DFT results

[DFT (r2SCAN)] LiOs2Be7Si2 (P3m1): magnetic moment = 0.00 μB per atom
[DFT (r2SCAN)] Li2SiF6 (R3): formation energy = -3.35 eV per atom; vs experiment: Li2SiF6 (P321): formation enthalpy -2880 kJ/mol (298.15 K)
[PBEsol+D3] thulium oxyiodide (P4/nmm): least principal static permittivity = 7.09
[DFT (r2SCAN)] Lu3GaZr2F20 (P1): formation energy = -3.98 eV per atom
[anisotropic Eliashberg theory in r²SCAN] SrPtPb (Pnma): superconducting temperature by anisotropic Eliashberg theory in r2SCAN = 0.1 K
[HSE06 (with PBE's spin-orbit coupling added)] tin(II) chloride fluoride (Pnma), gap: HSE06, wavelength: 532, thickness: 500: theoretical excess of the least direct gap over the band gap with spin-orbit coupling = 0.04 eV
[DFT (PBEsol)] Li2Mg2In (R-3m): theoretical band gap = 0.00 eV
[DFT (r2SCAN)] NaSbTeO6 (Imma): density = 4.66 g/cm³, energy above competing phases = 32 meV/atom, cohesive energy = 3.98 eV/atom
[DFT (r2SCAN)] BaYIO6 (P312): static dielectric constant = 11.6
[r²SCAN, for the best-conducting or the mean polarisation] In3NbMoS4 (P3m1): energy of the lowest plasmon for the best-conducting or the mean polarisation = 9.03 eV
[r²SCAN+rVV10] LiAl2Se3I (Cm) (remark: without LO-TO splitting): highest zone-center phonon = 419 cm⁻¹
[DFT (r2SCAN)] K3Sc2V3O12 (P2_13): magnetic moment = 0.00 μB per atom